Computed values

formula, space group, system, functional, remark, γ_surf [J/m2]
Zr3Ir4Zn (211), "Im-3m, no. 229", -, r2SCAN meta-GGA, -, 1.66
Ta2Mn3Al, R-3m, (11-20) surface, r2SCAN meta-GGA, -, 2.52
half-Heusler LiInGe (331), -, -, r2SCAN meta-GGA, -, 0.71
K2Pt3TiI6Cl6 (001), "C2/m, no. 12", -, r2SCAN meta-GGA, -, 0.03
wurtzite-derived Mg2SbN3 (110), -, -, r2SCAN meta-GGA, -, 1.76
Ti13Ga3B20 (0001), "P-3m1, no. 164", -, r2SCAN meta-GGA, -, 2.08
La11CoNiSb10Te, P1, (10-1) surface, r2SCAN meta-GGA, -, 0.88
nitrogen dioxide (11-23), "R-3, no. 148", -, r²SCAN+rVV10, perhaps lowered by a distortion, 0.16
CsPdF4 (100), "C2/c, no. 15", -, r2SCAN meta-GGA, may be polar, 0.93
LuCo2Zn4 (211), "I4/mmm, no. 139", -, r2SCAN meta-GGA, -, 1.68
NbMnAs (111), "Pnma, no. 62", -, r2SCAN meta-GGA, -, 1.60
Y2Fe3Ru (10-17), "R-3m, no. 166", -, r2SCAN meta-GGA, -, 1.70
Tl2RaGeTe4 (110), "P21/c, no. 14", -, r2SCAN meta-GGA, -, 0.20
NaCo9Si4 (101), "I4/mcm, no. 140", -, r2SCAN meta-GGA, -, 1.98
LaNiSb (100), "F-43m, no. 216", spin-paired calculation, r2SCAN meta-GGA, -, 0.85
Fr3(TeO3)I (01-11), "P3, no. 143", -, r2SCAN meta-GGA, -, 0.10